Computed values

Formula & Symmetry & System & Functional & Remark & Result \\
\hline
amorphous In-Ga-Zn oxide (In:Ga:Zn = 2:3:1) & - & O atom (neighbours Zn at 1.93 Å (which has 4 O), In at 2.10 Å (5 O), In at 2.16 Å (5 O); 2.26 Å from the defect) at an O vacancy holding one H (charge +1; as H on metal; the missing O was bonded to 2 In and 1 Ga; nearest metals Ga at 1.9 Å, In at 1.9 Å, In at 2.5 Å, Ga at 2.9 Å and Zn at 3.0 Å) & r2SCAN & not checked against measurements; a learned potential made the glass; without the cell's charged background, about 0.2 eV higher per unit of positive charge; with the core hole its sign may differ & initial-state ΔBE(O 1s) vs. the O mean in the defect-free film 0.57 eV; initial-state O 1s core-level binding energy shift relative to the same atom in the defect-free structure 0.94 eV \\
vapor-phase elimination of atomic F from NbF5(OH2) to give NbF4(OH2) & - & - & CCSD(T)//ωB97X-D3(BJ) & not checked against measurements & BDE(0 K) 5.42 eV \\
hydroxylated α-Al2O3(0001), with 15.3 bridging OH per nm² & - & band of the bend of OH bonded to two Al (the 2nd highest in wavenumber of 3 such; one mode per cell) at the reacting site before the step O-H* + HfBr4 → O-HfBr3* + HBr, 1.4 nm² cell & rev-vdW-DF2 & not checked against measurements; less sure, as it couples to atoms that were held & infrared intensity per cell for polarization perpendicular to the surface 0.0 km/mol \\
β-Si3N4(0001) with 6.0 NH2 and 6.0 NH per nm² & - & band of the rock of NH2 bonded to Si (mixed with the antisymmetric Si-N stretch of NH bonded to two Si; the 3rd highest in wavenumber of 3 such; one mode per cell) at the reacting site before the step N-H* + N-Hf(NH2)3* → (N)2Hf(NH2)2* + NH3 (earlier: HfCl4 binds at N-H and loses Cl as HCl, then NH3 replaces the grafted group's Cl with NH2, releasing HCl (three times)), 1.5 nm² cell & PBEsol & such values missed their lab check in r2SCAN+rVV10; less sure, as it couples to atoms that were held & harmonic vibrational frequency 886 cm⁻¹ \\
Mo(110), with half a layer of O in threefold hollows (2×1) & - & band of the bend of SH bonded to three Mo (the lower in wavenumber of 2 such; one mode per cell) at the reacting site after the step H2S → SH* + H* (H2S dissociates at a bond to H), 1.1 nm² cell & PBEsol & such values missed their lab check in r2SCAN+rVV10; the product may have lower forms & harmonic vibrational frequency 453 cm⁻¹ \\
the gas-phase dissociative ionization e⁻ + Cu(acac)(py) → Cu(acac)⁺ + pyridine + 2 e⁻ & - & acac: acetylacetonato, py: pyridine & r2SCAN-D4//ωB97X-D3(BJ) & not checked against measurements; the double hybrid and the other functionals disagree & thermochemical threshold Eth(0 K) 8.81 eV \\
Q³ α-cristobalite SiO2(101) surface (4.9 SiOH nm⁻²) & - & band of the torsion of OH bonded to Si (mixed with the torsion of OH bonded to B; one mode per cell) at the reacting site before the step B-O-H* + HfCl4 → B-O-HfCl3* + HCl (earlier: BCl3 binds at O-H and loses Cl as HCl, then H2O replaces the grafted group's Cl with OH, releasing HCl (twice)), slab model with a cell area of 1.6 nm² & PBEsol & such values missed their lab check in r2SCAN+rVV10 & harmonic vibrational frequency 573 cm⁻¹ \\
AlH(CH3)2* → AlH(CH3)* + CH3* step on a mixed Al/Sc-terminated Al3Sc(111) slab carrying 8.6 co-adsorbed CH3 per nm² beforehand & - & periodic surface cell of 1.16 square nanometres & rev-vdW-DF2 & this method missed its lab check on clean surfaces' barriers; the layer rearranges into a higher form than its reference, and a lower one may exist & reverse reaction barrier with respect to separately adsorbed products 0.46 eV \\
amorphous In-Ga-Zn oxide (In:Ga:Zn = 1:4:1) & - & Ga atom (bonded to 5 O; 2.53 Å from the defect) at interstitial H (charge +1; as a hydroxyl; nearest metals Ga at 2.5 Å, Ga at 2.6 Å, Ga at 2.6 Å, Ga at 3.1 Å and Ga at 3.2 Å) & LAK on r2SCAN geometries & such values missed their lab check; a learned potential made the glass & gallium-71 quadrupolar coupling C_Q 15.0 MHz \\
first intermediate in the aqueous cleavage of the Si-N bond of Si(OPO(OH)2)(OH)2-NHSiH3 (a cluster model of nitride in phosphoric acid) by HF with H3PO4 & - & 3 further explicit waters, etchant at 1 mol/L, its parts already together, associative path; at this point: adduct & ωB97M-V/SMD//B3LYP-D4 & - & Wiberg bond order between the central Si and the leaving N 0.43; IAO charge on the central Si atom 1.87 e; q_IAO(leaving N) -0.93 e \\
gallium zinc oxide (amorphous, 5 Ga per 1 Zn) & - & O atom (bonded to 3 Ga; 2.74 Å from the defect) at an O vacancy holding two H (charge +2; as one H on metal and a hydroxyl; the missing O was bonded to 3 Ga; nearest metals Ga at 1.8 Å, Ga at 1.8 Å, Ga at 2.5 Å, Ga at 3.3 Å and Ga at 3.4 Å) & r2SCAN & not checked against measurements; a learned potential made the glass; without the cell's charged background, about 0.2 eV higher per unit of positive charge; with the core hole its sign may differ & initial-state ΔBE(O 1s) vs. the O mean in the defect-free film 0.06 eV; initial-state O 1s core-level binding energy shift relative to the same atom in the defect-free structure 0.08 eV \\
GaN(10-10) slab with a single H adsorbed on every top-layer N and a single NH2 on every top-layer Ga & - & band of the N-H stretch of weakly hydrogen-bonded NH bonded to Ga and Si (one mode per cell) at the reacting site after the step N-H* + SiMe3(NMe2) → N-SiMe3* + HNMe2, slab model with a cell area of 1.0 nm² & PBEsol & another conformer than in r2SCAN+rVV10; the product may have lower forms & bond length averaged over the stretching bonds 1.035 Å \\
TaN (tantalum nitride) & P-6m2, no. 187 & Ar at a vacancy trap on the N sublattice, 6 Ta and 8 N around Ar, counting the energy to form the vacancy, Ar dissolved from its own gas, removed N placed in a pure N reservoir & RPBE on rescaled r2SCAN geometries & not checked against measurements & heat of solution without zero-point correction 14.06 eV; ΔE_sol (with r2SCAN ZPE correction) 14.13 eV \\
gaseous V(NtBu)H3 & - & name: (tert-butylimido)trihydridovanadium & ωB97M-V//ωB97X-D3(BJ) & not checked against measurements; unsure, as CCSD(T) disagrees & anion VDE 2.26 eV \\
Si-on-Al substitutional defect near the amorphous Al2O3/amorphous SiO2 heterointerface & - & distance to interface 2 = 1.7 Å, in a-Al2O3, O coordination number 4 & TASK & one site in one model; includes a wider rearrangement of the stack; not converged with the cell's size; an unsure charge correction; the same calculation in HSE06 missed its lab check & E(+1/-1) − EV, with EV of amorphous Al2O3 3.78 eV \\
aqueous species Ce(H2PO4)2(H2O)6⁺ & - & square antiprismatic, doublet, ligand bound by 2 phosphoryl O, protonated at phosphoryl O ×4; ligand, in any protonation state: phosphate & ωB97M-V/SMD//B3LYP-D4 with no outer waters & - & WBO_min(Ce–O_P) 0.44; maximal Wiberg bond index from Ce to a ligand phosphoryl O atom 0.48; min. Ce–O(aqua) Wiberg bond order (WBO) 0.28; max Wiberg BO for Ce–aqua bonds 0.30 \\